HoOF (R-3m), (01-12) surface, ending in OF over Ho by r²SCAN -> outward relaxation of surface F atoms relative to the slab center 0.12 Å, outward relaxation of surface O atoms relative to the slab center -0.08 Å
CdZnS2 (P-4m2) by r²SCAN -> energy above hull (E<sub>hull</sub>) 20 meV/atom, crystal binding energy relative to isolated atoms 2.99 eV/atom, theoretical density 4.50 g/cm3
ordered BeTe<sub>0.6</sub>Se<sub>0.4</sub> (I-4m2), Vac<sub>Se</sub> by r2SCAN with HSE06 band edges -> number of unpaired electrons per defect of charge +2 0.00, number of unpaired electrons per defect of charge +1 1, number of unpaired electrons per defect of charge 0 0.00
Nb<sub>1.167</sub>V<sub>3.833</sub>Se<sub>4</sub> (I4/m), configurationally random alloy by r²SCAN -> site-averaged size of the atomic-sphere spin moment on vanadium 1.70 Bohr magnetons, site-averaged size of the atomic-sphere spin moment on niobium 0.31 Bohr magnetons